DFT results

formula	symmetry	functional	result
LaFe2AsN	Cmcm, no. 63	MACE-MPA-0 (machine-learned potential)	GH 45.56 GPa; isotropic Young's modulus in the Voigt–Reuss–Hill (VRH) scheme 115.4 GPa; isotropic Poisson ratio (VRH) 0.267; longitudinal wave speed cL in a polycrystal 4.283 km/s; vt (polycrystal) 2.417 km/s; Debye temperature from elastic constants 328.5 K
Cd3ZnS3Te	Cm, no. 8	DFT (PBEsol)	GH 18.08 GPa; isotropic Young's modulus in the Voigt–Reuss–Hill (VRH) scheme 48.97 GPa; isotropic Poisson ratio (VRH) 0.354; longitudinal wave speed cL in a polycrystal 3.955 km/s; vt (polycrystal) 1.879 km/s
PtNi6Zn2	C2/m, no. 12	MACE-MPA-0 (machine-learned potential)	GH 67.32 GPa; isotropic Young's modulus in the Voigt–Reuss–Hill (VRH) scheme 179.2 GPa; isotropic Poisson ratio (VRH) 0.331; longitudinal wave speed cL in a polycrystal 5.061 km/s; vt (polycrystal) 2.544 km/s; Debye temperature from elastic constants 370.7 K
Cd3HgMg4S2Se6	Cm	PET-OMAD-S (machine-learned potential)	GH 13.42 GPa; isotropic Young's modulus in the Voigt–Reuss–Hill (VRH) scheme 36.97 GPa; maximum phonon frequency at Γ (simulation cell) 341.1 cm-1; E_mix (ref. Cd2Mg2SSe3 and Hg2Mg2SSe3, both P3m1) -2.055 meV/atom; isotropic Poisson ratio (VRH) 0.378; longitudinal wave speed cL in a polycrystal 3.843 km/s
Ba4GeTeBr2	P2/m, no. 10	r2SCAN meta-GGA	GH 12.91 GPa; isotropic Young's modulus in the Voigt–Reuss–Hill (VRH) scheme 32.41 GPa; isotropic Poisson ratio (VRH) 0.255; longitudinal wave speed cL in a polycrystal 2.932 km/s; vt (polycrystal) 1.681 km/s; Debye temperature from elastic constants 160.8 K
TiTa2NbC4	I-4m2, no. 119	PET-OMat-S (machine-learned potential)	GH 176.1 GPa; isotropic Young's modulus in the Voigt–Reuss–Hill (VRH) scheme 440.8 GPa; elastic stiffness coefficient c11 611.3 GPa; elastic stiffness coefficient c12 139.4 GPa; elastic stiffness coefficient c13 138.6 GPa; elastic stiffness coefficient c33 603.3 GPa
MoSeTe	Pnnm, no. 58	PET-MAD-S 1.6+D3(BJ) (machine-learned potential)	GH 32.33 GPa; isotropic Young's modulus in the Voigt–Reuss–Hill (VRH) scheme 77.16 GPa; isotropic Poisson ratio (VRH) 0.193
V3Co7	C2/m, no. 12	MEAM (force field)	GH 59.57 GPa; isotropic Young's modulus in the Voigt–Reuss–Hill (VRH) scheme 161.2 GPa; isotropic Poisson ratio (VRH) 0.353; longitudinal wave speed cL in a polycrystal 5.613 km/s; vt (polycrystal) 2.675 km/s; Debye temperature from elastic constants 399.4 K
TiNi5Cu2	I4/mmm, no. 139	EAM (force field)	GH 66.06 GPa; isotropic Young's modulus in the Voigt–Reuss–Hill (VRH) scheme 172.3 GPa; elastic stiffness coefficient c11 195.2 GPa; elastic stiffness coefficient c12 121.3 GPa; elastic stiffness coefficient c13 123.0 GPa; elastic stiffness coefficient c33 195.6 GPa
Sc2HfB6	P6/mmm	MACE-MPA-0 (machine-learned potential)	GH 193.0 GPa; isotropic Young's modulus in the Voigt–Reuss–Hill (VRH) scheme 449.5 GPa; elastic stiffness coefficient c11 496.5 GPa; elastic stiffness coefficient c12 67.45 GPa; elastic stiffness coefficient c13 112.6 GPa; elastic stiffness coefficient c33 431.7 GPa
TiCu5	F-43m, no. 216	SevenNet-l3i5 (machine-learned potential)	GH 51.91 GPa; isotropic Young's modulus in the Voigt–Reuss–Hill (VRH) scheme 140.7 GPa; elastic stiffness coefficient c11 215.5 GPa; elastic stiffness coefficient c12 135.6 GPa; elastic stiffness coefficient c44 61.88 GPa; isotropic Poisson ratio (VRH) 0.355
BaGeAsP	I2_12_12_1, no. 24	SOGGA11	GH 19.67 GPa; isotropic Young's modulus in the Voigt–Reuss–Hill (VRH) scheme 50.82 GPa; maximum phonon frequency at Γ (simulation cell) 356.6 cm-1; isotropic Poisson ratio (VRH) 0.292; longitudinal wave speed cL in a polycrystal 3.708 km/s; vt (polycrystal) 2.010 km/s
Ti5AuIn4	P4/mmm	PET-MAD-S 1.6 (machine-learned potential)	GH 47.82 GPa; isotropic Young's modulus in the Voigt–Reuss–Hill (VRH) scheme 123.2 GPa; elastic stiffness coefficient c11 157.1 GPa; elastic stiffness coefficient c12 55.37 GPa; elastic stiffness coefficient c13 76.14 GPa; elastic stiffness coefficient c33 143.4 GPa
Cs2K2CdAsP	R3m, no. 160	SevenNet-l3i5 (machine-learned potential)	GH 5.36 GPa; isotropic Young's modulus in the Voigt–Reuss–Hill (VRH) scheme 14.19 GPa; maximum phonon frequency at Γ (simulation cell) 303.2 cm-1; E_mix (ref. Cs2K2CdP2 and Cs2K2CdAs2, both R-3m) -3.156 meV/atom; isotropic Poisson ratio (VRH) 0.323; longitudinal wave speed cL in a polycrystal 2.589 km/s
Ge6SSeTe4	P3m1, no. 156	rVV10	GH 18.86 GPa; isotropic Young's modulus in the Voigt–Reuss–Hill (VRH) scheme 47.97 GPa; elastic stiffness coefficient c11 84.01 GPa; elastic stiffness coefficient c12 24.70 GPa
KNa2Au3As2	R-3m, no. 166	SG4	GH 16.15 GPa; isotropic Young's modulus in the Voigt–Reuss–Hill (VRH) scheme 41.90 GPa; elastic stiffness coefficient c11 55.79 GPa; elastic stiffness coefficient c12 25.36 GPa; elastic stiffness coefficient c13 21.79 GPa; elastic stiffness coefficient c33 60.85 GPa